First-principles data

- zirconium cobalt arsenide (ZrCo2As2) (space group P4/nmm), (1 0 0) surface plane, 5.9 Å slab: PBEsol+DMFT theoretical band gap 0.00 eV
- Ce2 O1 S3 (space group Pn-3m): PBEsol theoretical band gap 0.91 eV
- TiPtAu intermetallic (space group I4mm), (1 1 0) surface plane, 11.8 Å slab: rVV10 theoretical band gap 0.00 eV
- Nb8Fe (space group Fmmm): LDA theoretical band gap 0.00 eV
- gallium aluminum phosphide (GaAl2P3) (space group P31m), (10-10) surface plane, 11.6 Å slab: HSEsol theoretical band gap 2.37 eV
- C1 Li2 N2 (space group I4/mmm), (1 0 0) surface plane, 3.7 Å slab: PBE0@PBE theoretical band gap 5.18 eV
- S4 Sn1 Te1 (space group C2/m), 2D slab, 1 layer thick: HSE12 theoretical band gap 1.62 eV
- SnGe2Se6 (space group C2/c): M06-SX theoretical band gap 2.47 eV